DFT results

Q: What does r2SCAN+rVV10 give for cubic cesium lithium molybdate?
A: The formation energy per atom is -2.33 eV atom⁻¹.

Task: estimate the r2SCAN+rVV10, averaged at 300 K result for Ga2TeS2 (I4_1md).
Answer: avg. m_h* 2.32 mₑ

Q: What does r²SCAN give for RbCu4PoS2 (P4/mmm)?
A: The signed distance to the hull of all other phases (positive above) is 27 meV atom⁻¹.

Q: What does r2SCAN+rVV10 give for MgZr2CF4 (P-3m1)?
A: The transparency bandwidth above the lowest plasmon energy is 0.05 eV, the hyperbolic bandwidth is 2.09 eV, the C* (CIE L*C*h) is 40, the lightness L* is 76, the a* is 2 and the CIELAB yellow-blue coordinate b* is 40.